Computed values

With DFT (LDA), we obtain for an atomically thin sheet of α-tin monoxide [P4/nmm, tetragonal] (2-layer) an EA of 3.72 eV. In the lab, SnO (P4/nmm) shows an electron affinity of 3.8 eV (printed film about 4 nm thick, UPS).